- tetragonal Ti<sub>2</sub>Ag [I4/mmm], -1.5% [001] uniaxial strain: HSE06 calculated bandgap energy 0.0 eV